{"compound": "Ba₂SrSc", "space_group": "F4̄3m, cubic", "method": "rev-vdW-DF2", "E_form [eV per atom]": 0.27}
{"compound": "RuPd₅", "space_group": "P6̄2m, hexagonal", "method": "DFT-PBEsol", "remark": "doubtful: two programs disagree under PBEsol", "E_form [eV per atom]": 0.14}
{"compound": "SrHg₂O₃", "space_group": "Immm, orthorhombic", "method": "MACE-MPA-0 (machine-learned potential)", "E_form [eV per atom]": -1.12}
{"compound": "FrLiHgS₂", "space_group": "I4̄m2, tetragonal", "method": "MS-B86bl", "E_form [eV per atom]": -0.85}
{"compound": "ZnAg₂SnTe₄", "space_group": "I4̄2m, tetragonal", "method": "MACE-MPA-0 (machine-learned potential)", "E_form [eV per atom]": -0.25}
{"compound": "HgGa₂Se₂", "space_group": "R3̄m, rhombohedral", "method": "PET-OMAD-S (machine-learned potential)", "remark": "doubtful: it relaxed to a cell whose proportions differ from the given one's by over 8%", "E_form [eV per atom]": -0.39}
{"compound": "TaZr₂CN₂", "space_group": "I4mm, tetragonal", "method": "PET-OMAD-S (machine-learned potential)", "E_form [eV per atom]": -1.41}
{"compound": "AlSiP", "space_group": "R3m, rhombohedral", "method": "DFT-PBEsol", "E_form [eV per atom]": -0.33}
{"compound": "CsKPdH2", "space_group": "I4mm", "method": "PET-MAD-S 1.6 (machine-learned potential)", "E_form [eV per atom]": -0.26}
{"compound": "In₄AlAs₃Sb₂", "space_group": "R3m, rhombohedral", "method": "optB88-vdW", "remark": "doubtful: it includes the strain energy of another functional's geometry", "E_form [eV per atom]": -0.18}
{"compound": "K₂MoOBr₅", "space_group": "I4mm, tetragonal", "method": "DFT-HSE06", "E_form [eV per atom]": -1.45}
{"compound": "ZrNb₂W₃", "space_group": "P4/mmm, tetragonal", "method": "PET-MAD-S 1.6 (machine-learned potential)", "E_form [eV per atom]": 0.07}
{"compound": "BaSb₂As₂O₁₁", "space_group": "R3̄m, rhombohedral", "method": "MS0", "E_form [eV per atom]": -1.64}
{"compound": "CaSiSeO6", "space_group": "P312", "method": "DFT-PBEsol", "E_form [eV per atom]": -2.05}
{"compound": "HfNb₃Ru₂Zn₂", "space_group": "I4mm, tetragonal", "method": "r²SCAN+SOC", "E_form [eV per atom]": -0.18}
{"compound": "GeV₃C₃Sn", "space_group": "Amm2, orthorhombic", "method": "DFT-r2SCAN", "E_form [eV per atom]": 0.35}
{"compound": "HfZrGe₂O₈", "space_group": "I4̄, tetragonal", "method": "DFT-r2SCAN", "remark": "doubtful: it includes the strain energy of another functional's geometry", "E_form [eV per atom]": -2.87}
{"compound": "Sr₂ScAgF₈", "space_group": "I4/mmm, tetragonal", "method": "DFT-PBEsol", "E_form [eV per atom]": -3.39}
{"compound": "SnHf₂SiO₈", "space_group": "Cmmm, orthorhombic", "method": "DFT-r2SCAN", "E_form [eV per atom]": -3.06}
{"compound": "Mn₂GeSe₄", "space_group": "Cmmm, orthorhombic", "method": "AM05", "remark": "not the ground state; doubtful: it includes the strain energy of another functional's geometry", "E_form [eV per atom]": -0.23}
{"compound": "CdZn₂SeTeS", "space_group": "Cm, monoclinic", "method": "DFT-HSE06", "E_form [eV per atom]": -0.73}
{"compound": "Na₄H₃F", "space_group": "I4/mmm, tetragonal", "method": "DFT-PBEsol", "E_form [eV per atom]": -0.83}
{"compound": "TiTaGaC", "space_group": "P3̄m1, trigonal", "method": "SCAN", "remark": "doubtful: it includes the strain energy of another functional's geometry", "E_form [eV per atom]": -0.73}
{"compound": "Sn₃GeS₈", "space_group": "P1, triclinic", "method": "DFT-HSE06", "E_form [eV per atom]": -0.30}